Simulation summary

Au on Si's site next to interstitial F in diamond cubic Si (Fd-3m) (charge +1, spin 1/2, about Cs symmetry, nucleus: Si with 4 Si at 2.34 to 2.36 Å, 5.79 Å from the atom with the most spin) was studied in PBEsol on HSE06 geometries (remark: the isotropic part lacks core polarization), where its isotropic ²⁹Si hyperfine coupling a equals -11.8 MHz and its axial ²⁹Si hyperfine coupling b (A∥ = a + 2b) equals -1.76 MHz.

Within HSE06, Ba on Ga's site in CuAu-ordered GaAlAs2 (P-4m2) (an ordered alloy) is found to have a distance from the Ba atom to its nearest neighbour, As (charge 0) of 2.95 Å, a displacement of the Ba atom from the lattice site (charge 0) of 0.86 Å, a distance from the Ba atom to its nearest neighbour, As (charge -1) of 2.99 Å and a displacement of the Ba atom from the lattice site (charge -1) of 0.67 Å.

Cr substituting for W in free-standing monolayer 2H-WSe2 was studied in r2SCAN+rVV10+SOC (remark: such values missed their lab check), where its transition level above valence band (0/-1) equals 1.17 eV, its transition level below conduction band (0/-1) equals 0.24 eV, its transition level relative to the vacuum level (0/-1) equals -3.92 eV, its transition level above valence band (-1/-2) equals 2.10 eV, its transition level below conduction band (-1/-2) equals -0.69 eV and its transition level relative to the vacuum level (-1/-2) equals -2.99 eV.

The etch step HBr(g) → Br (on 1 Hf) + H (on 1 O) (HBr splitting its H-Br bond, starting over Hf and O) on hydroxylated monoclinic HfO2(-111), with 2.3 terminal OH, 2.3 bridging OH and 2.3 H2O per nm² (1.31 nm² cell) was studied in RPBE//r2SCAN+rVV10 (remark: not checked against measurements), where its reaction energy (from the separated reactants to the product) equals -0.75 eV and its energy of the same dissociation (from the separated reactants to its lowest product found, which may be bonded otherwise than in the equation) equals -0.75 eV.

A Zn atom (bonded to 3 O; to 4 O without the defect; 2.71 Å from the defect) at interstitial H (charge -1; as a hydroxyl; nearest metals Ga at 2.5 Å, Ga at 2.7 Å, In at 2.7 Å, Zn at 2.7 Å and Ga at 2.8 Å) in amorphous InGaZnO4 (a-InGaZnO4) was studied in r2SCAN (remark: such values missed their lab check; a learned potential made the glass; it may ionize in a larger cell; metals trap two of the electrons, and in HSE06 such forms are almost never as stable as charge +1; includes a lasting rearrangement of the glass), where its quadrupole coupling C_Q of ⁶⁷Zn equals 51.8 MHz and its field-gradient asymmetry η equals 0.23.

A pair made of a carbon-for-oxygen substitution and an oxygen vacancy in monoclinic gallia (charge +2, on the O site with 4 Ga at 1.87 to 2.08 Å and the O site with 3 Ga at 1.84 to 1.94 Å, atom: O with 1 C at 1.57 Å and 2 Ga at 1.94 to 1.96 Å, 1.6 Å from the defect) was studied in PBEsol ΔSCF on r2SCAN geometries (remark: such values missed their lab check), where its core-level O 1s binding-energy shift (relative to the same site in the perfect crystal) equals 2.37 eV and its core-level O 1s binding-energy shift (relative to the mean over O's sites in the perfect crystal) equals 2.48 eV.

A native silicon interstitial in ruthenium monosilicide (RuSi) (Pm-3m, #221) (Si-Si split interstitial at an Si site, axis close to ⟨02-1⟩) was studied in r2SCAN, where its relaxation volume (108-site supercell) equals 24.7 Å³ and its Bader charge of the interstitial Si atom equals 1.35 e.

the gas-phase reaction HN(CH3)2 + cyclo[OSiH2OSiH2OSiH2] → CH3N(CH3)SiH2OSiH2OSiH2OH (second reactant: a molecular model of a siloxane ring of three Si; surface modeled: silica) was studied in transition-state theory with Eckart tunneling on r2SCAN-D4//ωB97X-D3(BJ) (remark: not checked against measurements), where its log10 of the rate constant in cm³ molecule⁻¹ s⁻¹ (100 °C, high-pressure limit) equals -25.4, its log10 of the rate constant in cm³ molecule⁻¹ s⁻¹ (200 °C, high-pressure limit) equals -23.0, its log10 of the rate constant in cm³ molecule⁻¹ s⁻¹ (300 °C, high-pressure limit) equals -21.5 and its log10 of the rate constant in cm³ molecule⁻¹ s⁻¹ (400 °C, high-pressure limit) equals -20.3.